Calculated properties

compound & symmetry & theory & D_calc [g/cm^3] & nearest-neighbor distance averaged over all atoms [Å] & a-axis length [Å] & lattice parameter c [Å] & avg. NN distance at the Sn site (12 neighbors) [Å] \\
\hline
tetragonal SnCu2Mg3 & P4/mmm, tetragonal & r²SCAN & 4.910 & 2.779 & 3.148 & 10.88 & 3.205 \\